Computed values

Task: estimate the G0W0@ωB97X-D3(BJ)//ωB97X-D3(BJ) result for gaseous RuH(iPr-amd)(CO)2 (name: dicarbonyl(N,N'-diisopropylacetamidinato)hydridoruthenium) (remark: not checked against measurements).
Answer: binding energy of occupied level 7 counted down from the HOMO, degenerate levels counted once 11.7 eV, binding energy of occupied level 8 counted down from the HOMO, degenerate levels counted once 12.1 eV, binding energy of occupied level 9 counted down from the HOMO, degenerate levels counted once 12.4 eV, binding energy of occupied level 10 counted down from the HOMO, degenerate levels counted once 12.7 eV, binding energy of occupied level 11 counted down from the HOMO, degenerate levels counted once 12.9 eV and binding energy of occupied level 12 counted down from the HOMO, degenerate levels counted once 13.6 eV

Q: What does G0W0@ωB97X-D3(BJ)//ωB97X-D3(BJ) give for gaseous AlCl(NHMe) (name: chloro(methylamido)aluminium) (remark: not checked against measurements)?
A: The binding energy of occupied level 7 counted down from the HOMO, degenerate levels counted once is 15.0 eV, the binding energy of occupied level 8 counted down from the HOMO, degenerate levels counted once is 16.6 eV, the binding energy of occupied level 9 counted down from the HOMO, degenerate levels counted once is 21.8 eV, the binding energy of occupied level 10 counted down from the HOMO, degenerate levels counted once is 24.6 eV and the binding energy of occupied level 11 counted down from the HOMO, degenerate levels counted once is 27.0 eV.